Calculated properties

monoclinic AgCuAu3Sn3 in Pm by DFT-PBEsol => density of states within about 0.4 eV of the Fermi level 0.420 states/eV per atom